Formula & Space group & Case & Method & Remark & Result \\
\hline
β-Si3N4 & P63/m & -0.5% biaxial strain in the (0001) plane & PBEsol+D3(BJ) & - & strain energy E$_s$ 0.900 meV/atom; average in-plane stress (tensile positive) -2.785 GPa \\
ferroelectric LiO$_3$Ta & - & +2% [11-20] uniaxial strain, lateral dimensions fixed & DFT-PBEsol & - & strain energy E$_s$ 2.659 meV/atom; uniaxial stress σ (positive in tension) 4.517 GPa \\
Si$_5$Sn$_3$ & R3m & +2.4% isotropic strain within the (0001) plane & DFT (LDA) & doubtful & strain energy E$_s$ 13.11 meV/atom \\
matlockite-type ClFSr & P4/nmm & +2.4% isotropic strain within the (001) plane & PET-MAD-S 1.6 (machine-learned potential) & - & strain energy E$_s$ 4.941 meV/atom; average in-plane stress (tensile positive) 1.607 GPa \\
AgLaOS & P3m1 & +2.25% [1-100]/[0001] shear strain & PW91 & - & strain energy E$_s$ 0.322 meV/atom; shear stress σ$_s$ 0.206 GPa \\
Cd$_2$MgO$_3$ & P-3m1 & +1% isotropic strain within the (0001) plane & DFT-PBE & - & strain energy E$_s$ 1.575 meV/atom; average in-plane stress (tensile positive) 2.190 GPa \\
wurtzite GaP & P63mc & +1% biaxial strain in the (0001) plane & PET-OMat-S (machine-learned potential) & - & strain energy E$_s$ 2.482 meV/atom; average in-plane stress (tensile positive) 1.866 GPa \\
Au$_2$CuIn & P4/mmm & +2% isotropic strain within the (001) plane & PET-MAD-S 1.6 (machine-learned potential) & - & strain energy E$_s$ 1.829 meV/atom; average in-plane stress (tensile positive) 0.882 GPa \\
BaBrNSr & R3m & uniaxial strain ε = +2.4% along [0001] & DFT-PBEsol & - & strain energy E$_s$ 3.266 meV/atom; uniaxial stress σ (positive in tension) 1.691 GPa \\
As$_2$Ba$_2$O$_2$Zn$_3$ & I4/mmm & -3% isotropic strain within the (100) plane & PBEsol+D3 & - & strain energy E$_s$ 15.14 meV/atom; average in-plane stress (tensile positive) -4.702 GPa \\
HfO$_4$Sn & Cmmm & +0.5% isotropic strain within the (001) plane & DFT-PBE & - & strain energy E$_s$ 0.525 meV/atom; average in-plane stress (tensile positive) 1.605 GPa \\
Al$_4$As$_2$GaP$_3$ & Imm2 & +2% isotropic strain within the (001) plane & CHGNet 0.3.0 (machine-learned potential) & - & strain energy E$_s$ 2.375 meV/atom; average in-plane stress (tensile positive) 0.829 GPa \\
Br$_3$Cs$_2$I$_3$Zr & R3m & (0001) in-plane biaxial strain of +3%, no out-of-plane cell relaxation & MACE-MPA-0 (machine-learned potential) & - & strain energy E$_s$ 3.535 meV/atom; average in-plane stress (tensile positive) 0.379 GPa \\
O$_2$Th & Fm-3m & +1% isotropic strain within the (001) plane & DFT-PBEsol & - & strain energy E$_s$ 3.427 meV/atom; average in-plane stress (tensile positive) 4.045 GPa \\
BiSb$_3$Se$_6$ & R3m & (0001) in-plane biaxial strain of -4.5%, no out-of-plane cell relaxation & PBE+D3(BJ) & - & strain energy E$_s$ 44.24 meV/atom; average in-plane stress (tensile positive) -6.412 GPa \\
WPO5 & Pnma & +1% biaxial strain in the (001) plane & PET-OMAD-S (machine-learned potential) & - & strain energy E$_s$ 1.838 meV/atom; average in-plane stress (tensile positive) 2.064 GPa \\
AlIn$_5$P$_6$ & Cm & uniaxial strain ε = -3% along [001] & MACE-MPA-0 (machine-learned potential) & - & strain energy E$_s$ 6.550 meV/atom; uniaxial stress σ (positive in tension) -2.760 GPa \\
InGa2N3 & I-4m2 & -2% uniaxial strain along [001] & PET-OMat-S (machine-learned potential) & - & strain energy E$_s$ 2.192 meV/atom; uniaxial stress σ (positive in tension) -2.609 GPa \\
In & I-43d & -3% biaxial strain in the (001) plane, other dimensions held & DFT (LDA) & - & strain energy E$_s$ 16.56 meV/atom; average in-plane stress (tensile positive) -3.668 GPa \\
In$_7$N$_8$Sc & C2/m & uniaxial strain ε = -1% along [001] & GFN1-xTB (tight binding) & - & strain energy E$_s$ 0.781 meV/atom; uniaxial stress σ (positive in tension) -2.345 GPa \\
B$_4$CrFe & P-6m2 & uniaxial strain ε = -2% along [1-100] & PET-OMat-S (machine-learned potential) & - & strain energy E$_s$ 3.498 meV/atom; uniaxial stress σ (positive in tension) -7.227 GPa \\
N$_2$NbTi & P4/mmm & uniaxial strain ε = -0.8% along [001] & MACE-MPA-0 (machine-learned potential) & - & strain energy E$_s$ 1.134 meV/atom; uniaxial stress σ (positive in tension) -4.489 GPa \\
WTiO4 & Cmmm & +2% biaxial strain in the (010) plane, other dimensions held & DFT-PBEsol & doubtful: it includes the strain energy of another functional's geometry & strain energy E$_s$ 33.53 meV/atom \\
SnGe3 & P-3m1 & -0.8% biaxial strain in the (0001) plane & PET-OMat-S (machine-learned potential) & - & strain energy E$_s$ 1.294 meV/atom; average in-plane stress (tensile positive) -0.970 GPa \\
AlLaO$_3$ & Imma & +3.38% [100]/[010] shear strain & AM05 & - & strain energy E$_s$ 4.948 meV/atom; shear stress σ$_s$ 4.708 GPa \\
tetragonal O$_3$PbTi & P4mm & uniaxial strain ε = -1.5% along [110] & MACE-MPA-0 (machine-learned potential) & - & strain energy E$_s$ 1.834 meV/atom; uniaxial stress σ (positive in tension) -2.712 GPa \\
BaSrTi2O6 & P4mm & -1.5% biaxial strain in the (001) plane & CHGNet 0.3.0 (machine-learned potential) & - & strain energy E$_s$ 4.401 meV/atom; average in-plane stress (tensile positive) -3.500 GPa \\
Al$_6$CuPt$_2$Ti$_3$ & Imm2 & +3% isotropic strain within the (010) plane & PET-OMAD-S (machine-learned potential) & - & strain energy E$_s$ 14.79 meV/atom; average in-plane stress (tensile positive) 4.979 GPa \\
Ag$_2$BaSe$_2$ & I4/mmm & +2% isotropic strain within the (001) plane & PBE+D4 & - & strain energy E$_s$ 5.066 meV/atom; average in-plane stress (tensile positive) 1.655 GPa \\
SiGe3 & P-6m2 & +2% uniaxial strain along [1-100], other dimensions held & DFT-PBEsol & - & strain energy E$_s$ 4.110 meV/atom; uniaxial stress σ (positive in tension) 2.925 GPa \\
AlB2-type B$_2$Y & - & +1.6% isotropic strain within the (0001) plane & PET-OMat-S (machine-learned potential) & - & strain energy E$_s$ 6.172 meV/atom; average in-plane stress (tensile positive) 4.931 GPa \\
IrSi$_2$ & Fm-3m & uniaxial strain ε = -2.4% along [001] & PET-OMAD-S (machine-learned potential) & - & strain energy E$_s$ 2.091 meV/atom; uniaxial stress σ (positive in tension) -1.783 GPa \\